First-principles data

When the complex formed by a C-for-O substitution and a Ca-for-Zr substitution in baddeleyite (zirconia) (charge -1, spin 1/2, on the O site with 3 Zr at a mean 2.09 Å, about C1 symmetry, nucleus: Zr with 6 O at 2.05 to 2.31 Å and 1 C at 2.25 Å, 2.25 Å from the atom with the most spin) is calculated with DD-PBE0 on HSE06 geometries (remark: the isotropic part lacks core polarization), the ⁹¹Zr anisotropic hyperfine coupling constant b (A∥ = a + 2b) is -1.64 MHz.